Calculated properties

Q: What does PBEsol give for Ni₂Rh₂AsP in P4mm?
A: The elastic constant C33 is 416.2 GPa, the elastic constant C44 is 83.10 GPa, the Hill-averaged Poisson ratio is 0.341, the isotropic aggregate V_P is 5.949 km s⁻¹, the polycrystalline shear wave velocity is 2.925 km s⁻¹ and the elastic Debye temperature θ_D is 423.8 K.

Q: What does r2SCAN give for Cu₂MoTi₃ in P4/mmm?
A: The elastic constant C33 is 169.0 GPa, the elastic constant C44 is 42.98 GPa, the Hill-averaged Poisson ratio is 0.371, the isotropic aggregate V_P is 5.448 km s⁻¹, the polycrystalline shear wave velocity is 2.464 km s⁻¹ and the elastic Debye temperature θ_D is 336.9 K.

Q: What does GFN1-xTB (tight binding) give for Ag₂BeCl₄ in I4̄2m?
A: The elastic constant C33 is 32.38 GPa, the elastic constant C44 is 5.83 GPa, the largest normal-mode wavenumber at the simulation cell's Brillouin-zone center is 529.6 cm⁻¹, the Hill-averaged Poisson ratio is 0.422, the isotropic aggregate V_P is 3.155 km s⁻¹ and the polycrystalline shear wave velocity is 1.158 km s⁻¹.

Q: What does PBEsol give for CoAu3Al6 in P3m1?
A: The elastic constant C33 is 238.5 GPa, the elastic constant C44 is 59.73 GPa, the Hill-averaged Poisson ratio is 0.311, the isotropic aggregate V_P is 4.916 km s⁻¹, the polycrystalline shear wave velocity is 2.574 km s⁻¹ and the elastic Debye temperature θ_D is 338.8 K.

Q: What does HSE06 give for La4PS3 in I4/mmm?
A: The elastic constant C33 is 201.4 GPa, the elastic constant C44 is 31.78 GPa, the Hill-averaged Poisson ratio is 0.259, the isotropic aggregate V_P is 5.207 km s⁻¹, the polycrystalline shear wave velocity is 2.971 km s⁻¹ and the elastic Debye temperature θ_D is 332.9 K.

Task: estimate the rVV10 result for NbZrHfS₆ in P312.
Answer: elastic constant C33 49.28 GPa, elastic constant C44 11.99 GPa and Hill-averaged Poisson ratio 0.235

Q: What does r2SCAN give for PdV₂ in P4/nmm?
A: The elastic constant C33 is 241.5 GPa, the elastic constant C44 is 46.76 GPa, the Hill-averaged Poisson ratio is 0.374, the isotropic aggregate V_P is 5.601 km s⁻¹, the polycrystalline shear wave velocity is 2.514 km s⁻¹ and the elastic Debye temperature θ_D is 351.9 K.

Task: estimate the PBEsol result for Ta₂Nb₃V₂C₇ in R3m.
Answer: elastic constant C33 543.6 GPa, elastic constant C44 248.2 GPa and Hill-averaged Poisson ratio 0.229

Q: What does PBEsol give for In₃Y₂La in P4/mmm?
A: The elastic constant C33 is 77.82 GPa, the elastic constant C44 is 49.33 GPa and the Hill-averaged Poisson ratio is 0.311.

Task: estimate the HSEsol result for AlCu₃Ca₂Ge₄ in P4̄m2.
Answer: elastic constant C33 182.0 GPa, elastic constant C44 50.92 GPa and Hill-averaged Poisson ratio 0.253

Q: What does PBEsol give for Rb₂TeCl₄I₂ in I4/m?
A: The elastic constant C33 is 16.18 GPa, the elastic constant C44 is 5.37 GPa, the largest normal-mode wavenumber at the simulation cell's Brillouin-zone center is 259.6 cm⁻¹, the Hill-averaged Poisson ratio is 0.297, the isotropic aggregate V_P is 2.064 km s⁻¹ and the polycrystalline shear wave velocity is 1.109 km s⁻¹.

Task: estimate the PBEsol result for Al₂AuTi₃ in P4/mmm.
Answer: elastic constant C33 187.5 GPa, elastic constant C44 112.2 GPa, Hill-averaged Poisson ratio 0.289, isotropic aggregate V_P 5.632 km s⁻¹, polycrystalline shear wave velocity 3.065 km s⁻¹ and elastic Debye temperature θ_D 404.9 K

Task: estimate the r2SCAN result for Mn₂Ti₃Zr in P4/mmm.
Answer: elastic constant C33 195.8 GPa, elastic constant C44 34.20 GPa, Hill-averaged Poisson ratio 0.343, isotropic aggregate V_P 5.759 km s⁻¹, polycrystalline shear wave velocity 2.817 km s⁻¹ and elastic Debye temperature θ_D 378.2 K

Q: What does PBEsol give for NbTi₄Zr₂N₇ in R3̄m?
A: The elastic constant C33 is 485.0 GPa, the elastic constant C44 is 215.4 GPa and the Hill-averaged Poisson ratio is 0.243.

Task: estimate the PBEsol result for Zn₅AgSc₄ in P4/mmm.
Answer: elastic constant C33 126.0 GPa, elastic constant C44 69.92 GPa, Hill-averaged Poisson ratio 0.274, isotropic aggregate V_P 5.052 km s⁻¹, polycrystalline shear wave velocity 2.819 km s⁻¹ and elastic Debye temperature θ_D 360.9 K

Q: What does r2SCAN give for MoRh6Ga in P4/mmm?
A: The elastic constant C33 is 410.4 GPa, the elastic constant C44 is 185.1 GPa, the Hill-averaged Poisson ratio is 0.281, the isotropic aggregate V_P is 6.168 km s⁻¹, the polycrystalline shear wave velocity is 3.402 km s⁻¹ and the elastic Debye temperature θ_D is 469.6 K.

Task: estimate the BLYP result for ZnAg₂Br₄ in P4̄2m.
Answer: elastic constant C33 22.69 GPa, elastic constant C44 8.29 GPa, largest normal-mode wavenumber at the simulation cell's Brillouin-zone center 189.4 cm⁻¹, Hill-averaged Poisson ratio 0.386, isotropic aggregate V_P 2.361 km s⁻¹ and polycrystalline shear wave velocity 1.018 km s⁻¹

Q: What does PBEsol give for Nb₂HfC₃ in P3̄m1?
A: The elastic constant C33 is 540.0 GPa, the elastic constant C44 is 241.6 GPa, the Hill-averaged Poisson ratio is 0.208, the isotropic aggregate V_P is 7.732 km s⁻¹, the polycrystalline shear wave velocity is 4.695 km s⁻¹ and the elastic Debye temperature θ_D is 686.5 K.

Task: estimate the PBEsol result for TaMo5 in P-3m1.
Answer: elastic constant C33 404.0 GPa, elastic constant C44 136.6 GPa, Hill-averaged Poisson ratio 0.309, isotropic aggregate V_P 6.035 km s⁻¹, polycrystalline shear wave velocity 3.174 km s⁻¹ and elastic Debye temperature θ_D 422.3 K

Q: What does r2SCAN give for AuK₂Br₄ in P4/mmm?
A: The elastic constant C33 is 21.95 GPa, the elastic constant C44 is 6.11 GPa, the Hill-averaged Poisson ratio is 0.272, the isotropic aggregate V_P is 2.349 km s⁻¹, the polycrystalline shear wave velocity is 1.314 km s⁻¹ and the elastic Debye temperature θ_D is 134.2 K.

Task: estimate the r2SCAN result for Nb2Pt in P4/nmm.
Answer: elastic constant C33 327.0 GPa, elastic constant C44 51.23 GPa, Hill-averaged Poisson ratio 0.363, isotropic aggregate V_P 4.866 km s⁻¹, polycrystalline shear wave velocity 2.255 km s⁻¹ and elastic Debye temperature θ_D 292.9 K

Q: What does rVV10 give for TaZrSe₂Te₂ in P3̄m1?
A: The elastic constant C33 is 49.38 GPa, the elastic constant C44 is 14.93 GPa and the Hill-averaged Poisson ratio is 0.230.

Q: What does PBEsol give for Pt₄Ru₅ in I4/mmm?
A: The elastic constant C33 is 512.2 GPa, the elastic constant C44 is 211.8 GPa, the Hill-averaged Poisson ratio is 0.261, the isotropic aggregate V_P is 5.742 km s⁻¹, the polycrystalline shear wave velocity is 3.264 km s⁻¹ and the elastic Debye temperature θ_D is 447.8 K.

Q: What does PBEsol give for InBa₃Sb₂O₉ in P3̄m1?
A: The elastic constant C33 is 241.3 GPa, the elastic constant C44 is 83.32 GPa and the Hill-averaged Poisson ratio is 0.259.